DFT results

With hybrid DFT (HSE06), we obtain for a nearest-neighbor Cl_O–Sc_Zr pair in monoclinic zirconia (remark: the host may rearrange around Cl_O–Sc_Zr(+4)) a metastable transition level above valence band (+4/+3) of 0.46 eV and a metastable transition level below conduction band (+4/+3) of 4.75 eV.
Calculations on the (0001) Mo₃WS₈ surface in P6̄m2 (terminated by S over Mo, S, S, Mo, S, S and W, from the bulk band edges) with hybrid DFT (HSE06) yield an ionization energy of 5.6 eV.
With r2SCAN+rVV10 with HSE06 band edges, we obtain for V_S in CuCsS₄ in P2₁2₁2₁ (Wyckoff position 4a (0.18, 0.9, 0.1)) (remark: further charges may be stable) a zero phonon line (hole capture at charge -1) of 1.76 eV, a relaxation energy (hole capture at charge -1) of 0.68 eV, a mean phonon energy (hole capture at charge -1) of 17 meV, a lower bound on the Huang Rhys factor (hole capture at charge -1) of 41.2, a classical barrier to nonradiative capture (hole capture at charge -1) of 0.43 eV and an emission peak if radiative (hole capture at charge -1) of 1.08 eV.
Calculations on In_Ba in In₂BaSe₄ in Fddd (8a position (0.12, 0.12, 0.12), optimal growth conditions for forming this defect) with r2SCAN+rVV10 with HSE06 band edges yield a formation energy with Fermi level at valence band top (charge +1) of -0.02 eV, a formation energy with Fermi level at valence band top (charge 0) of 1.01 eV and a formation energy with Fermi level at valence band top (charge -1) of 2.32 eV.
With PBE0, we obtain for La_Hf in monoclinic hafnium oxide in P2₁/c a transition level above valence band (0/-1) of 1.12 eV.
With r2SCAN with HSE06 band edges, we obtain for Si_P in α-cadmium diphosphide (Wyckoff position 4a (0.12, 0.44, 0.35)) a zero phonon line (electron capture at charge 0) of 1.44 eV, a relaxation energy (electron capture at charge 0) of 0.15 eV, a mean phonon energy (electron capture at charge 0) of 31 meV, a lower bound on the Huang Rhys factor (electron capture at charge 0) of 5.0, a classical barrier to nonradiative capture (electron capture at charge 0) of 2.73 eV and an emission peak if radiative (electron capture at charge 0) of 1.29 eV.
With r2SCAN+rVV10, we obtain for a random alloy of WSSe in P63/mmc a mean nearest neighbour distances (W–S) of 2.41 Å and a mean nearest neighbour distances (W–Se) of 2.53 Å.
Calculations on interstitial H in BaAs2 in Pc (in the growth that favours it most) with r2SCAN+rVV10 with HSE06 band edges (remark: further charges may be stable) yield a formation energy with Fermi level at valence band top (charge +1) of 0.74 eV and a formation energy with Fermi level at valence band top (charge -1) of 2.22 eV.
With r2SCAN+rVV10 with HSE06 band edges, we obtain for N on S's site in BaAg2SnSeS3 in P1 (site 1a at 0.17 0.06 0.51, in the growth that favours it most) a formation energy with Fermi level in mid gap of 3.03 eV.
Calculations on a substitutionally disordered alloy of MgSeS (S fraction 0.111) in F4̄3m with r2SCAN+rVV10 yield a formation energy of -1.5 eV per atom.
With DFT (r2SCAN), we obtain for the (0001) surface of MoP in P-6m2 (ending in half a plane of P over Mo) a surface energy of 2.5 J/m².
Calculations on the (110) surface of AgVP2S6 in P2/c (ending in half a plane of S over S, Ag, P, half a plane of S and S, from the bulk band edges) with r2SCAN+rVV10 yield an electron affinity of 5.5 eV.
Calculations on a nearest-neighbor Sn_Ge–Oᵢ pair in germanium with hybrid DFT (HSE06) (remark: shallow levels aren't counted) yield an only stable charge of 0 e.
With r2SCAN with HSE06 band edges, we obtain for N vacancy in Sr3P6O6N8 in P-3 (site 6g at 0.03 0.33 0.39) (remark: further charges may be stable) a unpaired electrons (charge +1) of 0.00, a unpaired electrons (charge -1) of 0.00, a unpaired electrons (charge -2) of 1 and a unpaired electrons (charge -3) of 0.00.
With DFT (r2SCAN), we obtain for the (113) surface of Zr13S24 in P-1 (ending in Zr7S12 over Zr6S12 and, on the other side, ending in Zr6S12 over Zr7S12) a mean surface energy of 0.90 J/m² and a mean tensile surface stress averaged over directions of -0.1 N/m.
Calculations on Mo_Y in Mo₄Y₂O₁₅ in P2₁/c (in the growth limit that most favours this defect) with r2SCAN with HSE06 band edges (remark: further charges may be stable) yield a formation energy with Fermi level at valence band top (charge +3) of -5.34 eV, a formation energy with Fermi level at valence band top (charge +2) of -3.64 eV, a formation energy with Fermi level at valence band top (charge +1) of -1.34 eV and a formation energy with Fermi level at valence band top (charge 0) of 2.15 eV.